DFT results

Formula, Space group, Theory, net magnetic moment μ [Bohr magnetons per atom]
NiPt4Te4, "P2/m, no. 10", DFT-r2SCAN, 0.0
BaSn3, "P6_3/mmc, no. 194", r2SCAN+rVV10, 0.0